Simulation summary

According to r2SCAN+D3(BJ), ordered In0.5Ga0.5S (No. 156) has a hole mass (harmonic mean over directions) of 0.403 m_e, a shear modulus (Hill average) of 18.85 GPa, a Young's modulus (Hill average) of 47.50 GPa, an elastic constant C11 of 96.63 GPa and an elastic constant C12 of 31.83 GPa.
According to revTPSS, TiSi3O8 (No. 10) has a hole mass (harmonic mean over directions) of 1.567 m_e.
At the SOGGA11 level, C6H4N2Se (No. 14) (remark: doubtful) shows a hole mass (harmonic mean over directions) of 5.371 m_e.
According to HSE, Zr3TiO8 (P-43m) (at 2.5 GPa) (remark: doubtful) has a hole mass (harmonic mean over directions) of 2.273 m_e.
According to mBJ, SrMg2Sb2O8 (R-3) has a hole mass (harmonic mean over directions) of 3.561 m_e.
At the HSE level, HgS (mercury sulfide) (No. 119) shows a hole mass (harmonic mean over directions) of 0.108 m_e.
According to GGA-PBEsol, Zn4MgSTe4 (No. 119) (+4.5% uniaxial strain along [110]) has a hole mass (harmonic mean over directions) of 0.236 m_e, an energy relative to the unstrained cell of 6.728 meV/atom and a uniaxial stress, positive in tension of 1.901 GPa.
At the GLLB-SC level, CdPb3SeTe3 (No. 8) (+3% biaxial strain in the (001) plane, other dimensions held) (remark: doubtful) shows a hole mass (harmonic mean over directions) of 0.421 m_e.
At the SCAN level, TaYMgSrO6 (No. 216) shows a hole mass (harmonic mean over directions) of 1.157 m_e.
According to vdW-DF-cx, anti-Ruddlesden–Popper Ca4As2O (No. 139) (+1.5% biaxial strain in the (100) plane) has a hole mass (harmonic mean over directions) of 0.312 m_e.
According to HSE, BiTiBaNaO6 (No. 216) (+1% biaxial strain in the (001) plane) (remark: doubtful) has a hole mass (harmonic mean over directions) of 1.282 m_e.
According to TM, Mg2Al2Se5 (P-3m1) (+1.5% shear strain between [1-100] and [0001]) has a hole mass (harmonic mean over directions) of 0.684 m_e.
According to r²SCAN, Na2UF8 (I4/mmm) (+2.4% biaxial strain in the (001) plane) has a hole mass (harmonic mean over directions) of 4.148 m_e, an energy relative to the unstrained cell of 2.000 meV/atom and a mean in-plane stress, positive in tension of 0.874 GPa.
At the LDA level, C4H8N2O3 (No. 4) shows a hole mass (harmonic mean over directions) of 2.405 m_e.
At the LMBJ level, MgGeO3 (R32) (remark: doubtful) shows a hole mass (harmonic mean over directions) of 3.517 m_e.
According to r²SCAN, BaCaTi2O6 (barium calcium titanium oxide) (No. 38) (-1.5% biaxial strain in the (010) plane) has a hole mass (harmonic mean over directions) of 1.253 m_e, an energy relative to the unstrained cell of 6.377 meV/atom and a mean in-plane stress, positive in tension of -5.395 GPa.
At the GGA-PBEsol level, CaLa2Nb2O9 (calcium lanthanum niobium oxide) (No. 139) (remark: doubtful) shows a hole mass (harmonic mean over directions) of 2.524 m_e.
At the LDA level, GeSnSeTe (No. 186) shows a hole mass (harmonic mean over directions) of 0.443 m_e.
At the rVV10 level, C12H6N2O2S (No. 14) (at 2 GPa) (remark: doubtful: the cell isn't fully relaxed) shows a hole mass (harmonic mean over directions) of 2.551 m_e.
According to LDA, C26H12S8 (No. 2) (at 1 GPa) (remark: doubtful) has a hole mass (harmonic mean over directions) of 0.897 m_e.
At the r²SCAN level, ZnPb2SSe2 (No. 36) shows a hole mass (harmonic mean over directions) of 0.449 m_e.
At the r2SCAN+D3(BJ) level, CH3N3O2S (No. 2) (remark: doubtful) shows a hole mass (harmonic mean over directions) of 4.454 m_e.
At the LDA level, C6H14N4O6 (No. 14) (+4.5% biaxial strain in the (100) plane) (remark: doubtful) shows a hole mass (harmonic mean over directions) of 5.646 m_e.
According to rev-vdW-DF2, Bi2OS2 (No. 129) has a hole mass (harmonic mean over directions) of 0.187 m_e.
At the TASK level, Mg2In2O5 (magnesium indium oxide) (No. 194) (remark: doubtful) shows a hole mass (harmonic mean over directions) of 3.910 m_e.
At the LDA level, CdZn5Se4Te2 (P31m) (+1.6% biaxial strain in the (0001) plane, other dimensions held) shows a hole mass (harmonic mean over directions) of 0.197 m_e.
According to GGA-PBEsol, V2O5 (vanadium oxide) (No. 55) (+1.5% shear strain between [010] and [001]) (remark: doubtful: it relaxed to a cell whose proportions differ from the given one's by over 8%) has a hole mass (harmonic mean over directions) of 2.704 m_e, an energy relative to the unstrained cell of 0.290 meV/atom and a shear stress of 0.443 GPa.
At the r2SCAN+D3(BJ)-ATM level, C18H10Cl2 (No. 2) shows a hole mass (harmonic mean over directions) of 3.346 m_e.
At the GGA-PBEsol level, AlB4N5 (No. 44) (remark: doubtful) shows a hole mass (harmonic mean over directions) of 0.956 m_e.
At the GGA-PBEsol level, Ca4MgTe5 (calcium magnesium telluride) (No. 166) (at 3 GPa) shows a hole mass (harmonic mean over directions) of 0.318 m_e.
According to r²SCAN, LiBi4Ta3O14 (lithium bismuth tantalum oxide) (No. 15) has a hole mass (harmonic mean over directions) of 1.316 m_e.
At the MGGAC level, Zn2Ba2AsSbF2 (No. 99) shows a hole mass (harmonic mean over directions) of 0.396 m_e.